{"compound": "amorphous ternary oxide containing gallium and zinc in a mole ratio of 5 to 1", "system": "O atom (bonded to 2 Ga and 1 Zn; 3.80 Å from the defect) at an O vacancy with one H 2.4 Å away (charge -1; as H on metal; the missing O was bonded to 2 Ga and 1 Zn; the metals nearest to the vacant site are Ga at 1.5 Å, Zn at 1.7 Å, Ga at 2.1 Å, Ga at 2.6 Å and Ga at 2.9 Å)", "method": "HSE06 on r2SCAN geometries", "remark": "such values missed their lab check; a learned potential made the glass; metals trap two of the electrons", "quadrupole coupling C_Q of ¹⁷O [MHz]": 5.39}
{"compound": "amorphous 3:1:1 indium-gallium-zinc oxide", "system": "In atom (bonded to 4 O; to 5 O without the defect; 2.24 Å from the defect) at an O vacancy (charge 0; the missing O was bonded to 2 In and 1 Ga; nearest metals In at 1.6 Å, Ga at 1.7 Å, In at 2.2 Å, In at 3.1 Å and Zn at 3.5 Å)", "method": "r2SCAN", "remark": "not checked against measurements; a learned potential made the glass; with the core hole its sign may differ", "initial-state In 1s binding-energy shift (relative to its element's mean in the defect-free film) [eV]": 0.56, "initial-state In 1s binding-energy shift (relative to the same atom without the defect) [eV]": 0.38}
{"compound": "rock salt magnesium monoxide", "system": "Li_Mg-Na_Mg, charge state -1, total spin 1/2, point group approx. Cs", "method": "PBEsol on HSE06 geometries", "remark": "HSE06, which gave the structure, may spread the hole too far", "net spin on all the Li atoms [electrons]": 0.00, "net spin on all the Mg atoms [electrons]": -0.01, "net spin on all the Na atoms [electrons]": 0.00, "net spin on all the O atoms [electrons]": 1.01}
{"compound": "the reaction Rh(cod)* → Rh(cyclo[CH2CH2CHCHCH2CHCHCH])* + H* on Rh(100)", "system": "cod: 1,5-cyclooctadiene", "method": "harmonic transition-state theory on r2SCAN+rVV10//rev-vdW-DF2", "remark": "the same calculation in rev-vdW-DF2 missed its lab check on barriers", "log10 of the forward rate constant in s⁻¹ (200 °C)": 6.5, "log10 of the forward rate constant in s⁻¹ (300 °C)": 7.5, "log10 of the forward rate constant in s⁻¹ (400 °C)": 8.2, "log10 of the backward rate constant in s⁻¹ (300 °C, per site at unit coverages)": 4.7}
{"compound": "amorphous Ga-Zn oxide (Ga:Zn = 1:1)", "system": "H atom (of a hydroxyl; nearest O at 0.983 and 1.90 Å; its O has Ga at 1.98 Å (which has 5 O), Zn at 2.08 Å (5 O), Zn at 2.25 Å (5 O)) at interstitial H (charge +1; as a hydroxyl; nearest metals Zn at 2.5 Å, Ga at 2.5 Å, Zn at 2.5 Å, Zn at 2.6 Å and Ga at 2.8 Å)", "method": "r2SCAN", "remark": "such values missed their lab check, which had only other elements; a learned potential made the glass; includes a lasting rearrangement of the glass", "quadrupole coupling C_Q of ²H [MHz]": 0.241, "field-gradient asymmetry η": 0.03}
{"compound": "wurtzite gallium mononitride", "space_group": "P63mc", "system": "Mn_Ga-H_i, spin-polarized, total moment 4 μB at charge state +1 and 5 μB at charge state 0", "method": "r2SCAN", "remark": "this method missed its lab check", "transition level above valence band (+1/0) [eV]": 0.93, "transition level below conduction band (+1/0) [eV]": 1.44}
{"compound": "amorphous 2:3:1 indium-gallium-zinc oxide", "system": "13 O atoms (those within 4 Å of the defect) at an O vacancy (charge +2; the missing O was bonded to 1 In and 2 Ga; nearest metals Ga at 2.2 Å, In at 2.2 Å, Ga at 2.8 Å, Zn at 3.0 Å and In at 3.1 Å)", "method": "r2SCAN", "remark": "not checked against measurements; a learned potential made the glass; without the cell's charged background, about 0.2 eV higher per unit of positive charge", "mean initial-state O 1s binding-energy shift (relative to the same atoms without the defect) [eV]": 0.01}
{"compound": "4H-carborundum", "system": "Mg_Si-P_C, 4H polytype, q = +1, S = 1, C(k)–Si(k) pair, ≈Cs point group", "method": "HSE06", "net spin on all the C atoms [electrons]": 1.66, "net spin on all the Mg atoms [electrons]": 0.10, "net spin on all the P atoms [electrons]": 0.14, "net spin on all the Si atoms [electrons]": 0.10}
{"compound": "reaction Ru(CH2CHCH2)2(cod)* → Ru(CH2CHCH2)(CH2CHCH)(cod)* + H* on Ru(0001) precovered with 10.1 H per nm²", "system": "1.59 nm² cell, cod: 1,5-cyclooctadiene", "method": "r2SCAN+rVV10//rev-vdW-DF2", "remark": "the same calculation in rev-vdW-DF2 missed its lab check on clean surfaces' barriers; the search may have missed a lower arrangement of the layer; the barrier may be too low, as DFT didn't follow the whole path", "activation barrier from the adsorbed reactant [eV]": 0.29, "energy of the transition state less that on the clean surface, both relative to the gas [eV]": 0.32}
{"compound": "gaseous BMe2(StBu)", "system": "name: (tert-butanethiolato)dimethylborane", "method": "binary-encounter-Bethe (BEB) theory on G0W0 levels//ωB97X-D3(BJ)", "remark": "not checked against measurements", "electron energy at the peak of the ionization cross section [eV]": 70}
{"compound": "tetragonal WSi2(110) ∥ 3C-SiC(111) (Si-terminated) coincidence interface with Al on an Si site", "system": "Γ = 1/0.71 atoms/nm², 4:9 interface supercell, twisted by 0.2°, SiC lattice strained -1.7% and -2.5%", "method": "RPBE", "remark": "the same calculation in r2SCAN missed its lab check; an idealized interface, with no sites tried inside the SiC", "Rice-Wang change in the work of separation per solute atom (negative if embrittling) (solute on the WSi2 fracture surface) [eV]": -0.21}
{"compound": "diffusion of the interstitial H along the coincidence interface of Si-terminated CoSi2(111) with two sheets of graphene", "system": "matched at 3:7 surface cells, rotated by 10.9°, graphene strained by 0.1% and 0.1%", "method": "rev-vdW-DF2", "remark": "the same calculation in r2SCAN missed its lab check; an idealized interface", "migration barrier (along [-101]) [eV]": 0.55, "migration barrier (along [1-21]) [eV]": 0.55, "migration barrier in the easiest direction minus the bulk's [eV]": 0.32, "migration barrier in the easiest direction minus the bulk's, plus the segregation energy [eV]": -0.96}